Crystal & Space group & experiment & Method & Result \\
\hline
NbReSi & P$\bar{6}$2m & NbReSi (phase not stated): band gap 0 eV (a metal, no gap) & DFT (r2SCAN) & calculated E$_{gap}$ 0.00 eV \\
K$_2$LiGaSb$_2$ & Ibam & - & r2SCAN+rVV10 & Ga–Sb nearest-neighbor distance 2.74 Å; Li–Sb nearest-neighbor distance 2.91 Å; K–Sb nearest-neighbor distance 3.46 Å \\
Zr$_4$GaPN$_2$ & P$\bar{6}$m2 & - & DFT (r2SCAN) & CIELAB lightness L* 78; CIELAB a* (+ red, − green) 1; CIELAB b* -2; CIELAB chroma C* 2 \\
Ce$_5$Y$_3$N$_8$ & R$\bar{3}$m & - & hybrid DFT (HSE06) & highest Ce on-site moment magnitude within atom-centered spheres 0.89 Bohr magnetons \\